Compound	Case	Theory	Remark	Result
reaction Ti(N(CH3)2)2Cl2* → Ti(N(CH3)2)Cl2* + N(CH3)2* on Si-terminated C54-TiSi2(111) precovered with 13.9 H per nm²	simulation cell of 1.36 nm² in the surface plane	r2SCAN+rVV10//rev-vdW-DF2	the same calculation in rev-vdW-DF2 missed its lab check on clean surfaces' barriers; the surface itself rearranges; the layer rearranges into a higher form than its reference, and a lower one may exist; may include a further rebuilding of the surface; getting through the layer probably has a higher barrier	reaction barrier measured from the adsorbed reactant 0.18 eV; energy of the activated complex relative to the reactant in the gas phase -0.51 eV
the reaction Hf(CH3O)(MeCp)2* → Hf(CH3O)(MeCp)* + (MeCp)* on Hf/N-terminated HfN(100)	-	rev-vdW-DF2	this method missed its lab check; only an estimate, as no saddle converged	reaction barrier measured from the adsorbed reactant 0.23 eV
surface reaction Rh(CH2CHCH2)3_ads → Rh(CH2CHCH2)2_ads + CH2CHCH2_ads on Rh(111) with an O precoverage of 10.2 × 10¹⁴ atoms/cm²	simulation cell of 1.57 nm² in the surface plane	RPBE//rev-vdW-DF2	an adsorbed state may be short-lived; the path may rise further; only an estimate, as no saddle converged; the reactant is unbound in this method, so this means little	reaction barrier measured from the adsorbed reactant 0.39 eV
the reaction NH3* → NH2* + H* on Ru(0001) precovered with 3.1 Me-amd per nm²	1.59 nm² cell, Me-amd: N,N'-dimethylacetamidinate	optB88-vdW//rev-vdW-DF2	the same calculation in rev-vdW-DF2 missed its lab check on clean surfaces' barriers	reaction barrier measured from the adsorbed reactant 1.19 eV; reverse barrier referenced to the products adsorbed separately 1.65 eV; energy of the activated complex relative to the reactant in the gas phase 0.66 eV